First-principles data

LaTaO4 (P21/c) | PBEsol (remark: doubtful) | harmonic average of the effective mass of holes over crystal directions: 2.515 m_e